| Crystal | Symmetry | Method | Result |
|---|---|---|---|
| intermetallic Pt₉Zn₂Sn | P4/mmm | r2SCAN | per-atom electron population of the occupied Sn(5p) states 2.5; occupied Sn 5p band centre relative to E_F -5.22 eV |
| FeZrI₆ (iron zirconium iodide) | P3̄1m | HSE06 | calculated smallest direct band-gap energy E_g,dir 2.66 eV; calculated energy gap including spin-orbit interaction 2.37 eV |
| MgCo₃O₁₃P₃ | P1̄ | r2SCAN+U | effective hole mass along a direction 2° from the a axis 5.1 mₑ; m_h* at 12° from [011] 38 mₑ |
| intermetallic TaRhPd₂ | P4/mmm | r2SCAN | interband ε_2 at 3 eV 33; interband ε_2 at 5 eV 8.8 |